B1WC gives ZrTiSn2S2Se6 (space group Cm, No. 8) (remark: doubtful: it includes the strain energy of another functional's geometry) an energy of mixing from TiSnSSe3 and ZrSnSSe3 in the P3m1 structure of 2.681 meV/atom.